crystal & case & method & remark & result \\
\hline
oxygen vacancy in amorphous Ga–Zn–O (Ga:Zn = 2:1) & average over 12 sites, each O site surrounded by 2 Ga + 1 Zn & HSE & a learned potential made the glass; not checked against measurements; in r2SCAN it would probably ionise first at most sites; a larger cell would probably lower r2SCAN's barrier at some sites & smallest single-jump barrier for the vacancy to move, charge 0 2.08 eV \\
V_O+2H complex in a-InGaZnO (In:Ga:Zn = 5:1:6) & site-averaged value & HSE06 (relaxed in HSE06) & a learned potential made the glass; not checked against measurements & lowest E$_{m}$ for one H jump from metal to metal, charge 0 0.70 eV \\
single hydrogen atom at an oxygen vacancy site in amorphous In-Ga-Zn oxide, cation ratio In:Ga:Zn = 10:1:1 & site-averaged value & HSE06 (relaxed in HSE06) & a learned potential made the glass; not checked against measurements; in r2SCAN it would probably ionise first at some sites & lowest elementary-step barrier for H leaving a metal to become a hydroxyl, charge +1 1.11 eV \\
single H atom trapped in an O vacancy in low-density amorphous InGaZnO$_{4}$ (5.53 g cm⁻³) & N = 3 sites, environment 3 In + 1 Ga, mean & HSE & a learned potential made the glass; not checked against measurements & lowest elementary-step barrier for H leaving a metal to become a hydroxyl, charge +1 1.03 eV \\
an O vacancy holding one H in amorphous In-Ga-Zn oxide (In:Ga:Zn = 1:3:2) & mean over 3 sites with 2 In + 1 Ga + 1 Zn around the site & HSE & a learned potential made the glass; not checked against measurements & lowest elementary-step barrier for H leaving a metal to become a hydroxyl, charge +1 1.17 eV; lowest E$_{m}$ for one H jump from metal to metal, charge +1 2.10 eV \\
an interstitial H2 molecule in amorphous In-Ga-Zn oxide (In:Ga:Zn = 4:1:1) & mean over sites beside voids & HISS & a learned potential made the glass; not checked against measurements & lowest activation energy E$_{a}$ for single-step conversion of H$_{2}$ to an M–H/OH pair at net charge 0 0.60 eV; minimum activation energy for a single H$_{2}$ diffusion jump in the 0 charge state 0.94 eV \\
interstitial H$_{2}$ in a-InGaZnO with In:Ga:Zn = 3:2:1 & mean over sites beside voids & HSE06 (relaxed in HSE06) & a learned potential made the glass; not checked against measurements & lowest activation energy E$_{a}$ for single-step conversion of H$_{2}$ to an M–H/OH pair at net charge 0 0.55 eV; minimum activation energy for a single H$_{2}$ diffusion jump in the 0 charge state 1.06 eV \\
H at an interstitial site in amorphous In-Ga-Zn oxide (In:Ga:Zn = 1:4:1 at. ratio) & mean over 7 sites with 2 Ga around the hydroxyl's O & HSE & a learned potential made the glass; not checked against measurements & lowest single-hop oxygen-to-oxygen proton migration barrier, charge +1 0.68 eV \\